Calculated properties

Y_Hf–V_O pair at the 180° domain wall lying in the (010) plane of the polar o-phase (Pca2₁) of Hf0.5Zr0.5O2, with the tetragonal pattern reversed and the polar layers in register, which is locally Pbca, cations ordered in planes that alternate along c, charge +1, defect at (0, 0, 0) and (0.25, -0.25, -0.25) of the non-polar parent's cell, 3-fold O site, one defect per 53 Å² of wall, wall moving with oxygen crossing the cation plane; r2SCAN on r2SCAN+rVV10 geometries (remark: not checked against measurements); intrinsic domain-wall motion barrier (no defect) for the same wall area: 0.774 eV
the gas-phase ion-pair formation e⁻ + ReMe4 → ReMe3⁺ + CH3⁻ + e⁻; B2GP-PLYP-D3(BJ)//ωB97X-D3(BJ) (remark: not checked against measurements); thermochemical threshold at 0 K: 9.26 eV
gaseous pentamethoxotantalum (Ta(OMe)5), Ta atom (bonded to 5 O), isolated molecule; RPBE ΔSCF on r2SCAN+rVV10 geometries (remark: its lab check passed, but lacked some of these elements; less sure for a transition metal in a compound); Ta 4f7/2 core-level shift with respect to Ta bound to 5 Cl atoms in gaseous TaCl5: -2.38 eV
HCHO adsorbed on the (111) face of iridium after preadsorption of 1.9 C5H4CH3 groups per nm², 1.61 nm² cell; r2SCAN+rVV10//rev-vdW-DF2 (remark: the same calculation in rev-vdW-DF2 missed its lab check on clean surfaces; an adsorbed state may be short-lived; the clean surface's cell may differ in width); adsorption energy relative to that on the clean surface (positive = destabilized): 0.11 eV
HfO2 (polar orthorhombic Pca2₁) doped with Al on 6.25% of the cation sublattice and charge-balanced by vacancies on 1.56% of O sites, (111) film at -1% biaxial strain, one quasi-random Hf30Al2O63 cell, uniform polarization reversal with oxygen crossing the cation planes, through Pbcm; r2SCAN+rVV10 (remark: this method missed its lab check; real films switch at far lower fields); intrinsic coercive field from max. dE/dP along the path, forward switching: 19.1 MV/cm; ideal coercive field from the steepest point of the switching energy profile, backward: 16.0 MV/cm
gaseous BH3(OH2), name: aquatrihydridoboron; ωB97M-V//ωB97X-D3(BJ) (remark: not checked against measurements; the ion is at best metastable; a dipole-bound anion wouldn't show in this basis); adiabatic electron affinity (anion is a weakly bound complex of fragments): -0.03 eV
the reaction acac* → CH3C(O)CHC(CH2)O* + H* on Si-terminated IrSi(011) (axes b < a < c), acac: acetylacetonate; r2SCAN+rVV10//rev-vdW-DF2 (remark: not checked against measurements); reaction energy at infinite separation of the adsorbed species: -0.55 eV
Sn6 cluster on W(110), unreacted with the surface; PBEsol (remark: the same calculation in r2SCAN+rVV10 missed its lab check; a larger cell may hold a lower, longer shape); energy of the heaped or upright form less the flat-lying form: 1.34 eV
aqueous cleavage of the Sn-O bond of Sn(OH)3-OGa(OH)2(H2O) (a cluster model of an oxide of In, Ga, Zn or Sn, such as IGZO or ITO) by F⁻, 3 further explicit waters, etchant at 1 mol/L, a path on which the metal first binds the new group; PBE0-D3(BJ)/SMD//B3LYP-D4 (remark: this method missed its lab check; the change with temperature is unreliable; the metal has fewer neighbors than in many solids, so may react far more easily than its film; the metal may hold too few waters; ωB97M-V's barriers on metals are below measured ones; forms with a further bridge, which can be much lower, were left out); log₁₀(k_TST/s⁻¹) per bond (80 °C, [etchant] = 1 M): 6.3
magnesium monoxide (MgO), Be(Mg); DD-RSH-CAM (remark: the carriers may be the host's own; a charge may not be stable; the host's gap may be too wide); double donor level (+2/+1) above Ev: 1.08 eV; double donor level (+2/+1) below Ec: 7.45 eV
elemental silicon (Si), Sb(Si)-Cl(i), net spin 0 μB at charge +2 and 1 μB at charge +1; r2SCAN (remark: one charge is never the lowest (negative U); the pair isn't bound at some charges); mass-weighted lattice relaxation ΔQ between the +2 and +1 charge states: 1.87 amu^½ Å; maximum atomic displacement between charge states +2 and +1: 0.28 Å
Sm-type metallic lithium, r2SCAN structure; HSE06; ρ₀λ product along a (constant mean free path approximation): 9.94 ×10⁻¹⁶ Ω m²; resistivity–mean free path product for transport along c, constant-λ approximation: 9.65 ×10⁻¹⁶ Ω m²; resistivity scaling figure of merit ρλ (constant-λ approximation, from orientation-averaged σ): 9.84 ×10⁻¹⁶ Ω m²